Calculated properties

* a shorted capacitor of polar (Pca21) Hf0.5Zr0.5O2 (001) between Ti-ended TiN(111) electrodes, 8 cation planes thick, ordered alloy, rock-salt TiN strained to fit the film, abrupt single-domain model, polarization counted from cubic fluorite, with Ru in place of the metal of the electrode's first plane at its top interface, polarized away from the top interface, at the interface that the polarization points away from: r2SCAN+rVV10 (remark: not checked against measurements; the film became distorted at an interface; the film reconstructed here) number of contacts per unit area between film Hf and electrode Ru atoms 10.1 per nm², d$_{min}$(Hf_film–Ru_electrode) 2.80 angstrom, average Hf(film)–Ru(electrode) contact distance 3.26 angstrom